First-principles data

According to transition-state theory on optB88-vdW//r2SCAN+rVV10, the reaction [C4H9S]* + Hf(NO3)4 → NO3* + [C4H9S]Hf(NO3)3 at a full inhibitor layer of butanethiol (bound by BuSH + OH* → C4H9S* + H2O; 3.3 per nm²), less one molecule per cell, on non-crystalline HfO2 with 6.7 surface OH groups per square nanometer (1.19 nm² cell, gas at 10 Pa) (remark: not checked against measurements; no saddle was found; one patch of a glass that a learned potential made; the products lie above the transition state; with estimated vibrations) has a common logarithm of the net per-site reaction rate in s⁻¹ at 150 °C, competition from other reactions ignored of -11.5, a common logarithm of the net per-site reaction rate in s⁻¹ at 250 °C, competition from other reactions ignored of -5.4 and a common logarithm of the net per-site reaction rate in s⁻¹ at 350 °C, competition from other reactions ignored of -2.7.
According to transition-state theory on r2SCAN+rVV10, the reaction CoCp(CO)2 → Co(C5H5)(CO)* + CO (CoCp(CO)2 = dicarbonyl(cyclopentadienyl)cobalt) at a full inhibitor layer of (dimethylamino)trimethylsilane (bound by SiMe3(NMe2) + H* → SiC3H9* + C2H7N; 2.8 per nm²), less one molecule per cell, on non-crystalline SiO2 with 4.1 surface OH groups per square nanometer (1.45 nm² cell, gas at 10 Pa) (remark: not checked against measurements; no saddle was found; one patch of a glass that a learned potential made; the products lie above the transition state; the slab has a lower form; with estimated vibrations) has a common logarithm of the net per-site reaction rate in s⁻¹ at 150 °C, competition from other reactions ignored of -18.5, a common logarithm of the net per-site reaction rate in s⁻¹ at 250 °C, competition from other reactions ignored of -14.9 and a common logarithm of the net per-site reaction rate in s⁻¹ at 350 °C, competition from other reactions ignored of -12.5.
At the transition-state theory on optB88-vdW//r2SCAN+rVV10 level, the reaction Hf(NMe2)4 → Hf(NMe2)3* + NMe2* (Hf(NMe2)4 = tetrakis(dimethylamido)hafnium) at a full inhibitor layer of octylphosphonic acid (bound by OctPO3H2 → PC8H18O3* + ½ H2; 5.4 per nm²), less one molecule per cell, on W(110) (clean surface) (1.48 nm² cell, gas at 10 Pa) (remark: not checked against measurements; a surface atom is drawn up, over an unknown barrier; from a constrained structure, not a true saddle; the final products' energy is unknown; the inhibitors move aside, over an unknown barrier; the reference layer relaxed to a lower form; with estimated vibrations) shows a common logarithm of the net per-site reaction rate in s⁻¹ at 150 °C, competition from other reactions ignored of -117.8, a common logarithm of the net per-site reaction rate in s⁻¹ at 250 °C, competition from other reactions ignored of -96.6 and a common logarithm of the net per-site reaction rate in s⁻¹ at 350 °C, competition from other reactions ignored of -82.2.
At the transition-state theory on rev-vdW-DF2//r2SCAN+rVV10 level, the reaction [C8H17S]* + Mo(CO)6 → [C8H17S]Mo(CO)5* + CO at a full inhibitor layer of 1-octanethiol (bound by OctSH → C8H17S* + ½ H2; 5.6 per nm²), less one molecule per cell, on bare TiN(100) surface (1.78 nm² cell, gas at 10 Pa) (remark: not checked against measurements; from a constrained structure, not a true saddle; its electronic state is in doubt; the final products' energy is unknown; the reference layer relaxed to a lower form; with estimated vibrations) shows a common logarithm of the net per-site reaction rate in s⁻¹ at 150 °C, competition from other reactions ignored of -38.3, a common logarithm of the net per-site reaction rate in s⁻¹ at 250 °C, competition from other reactions ignored of -31.4 and a common logarithm of the net per-site reaction rate in s⁻¹ at 350 °C, competition from other reactions ignored of -26.6.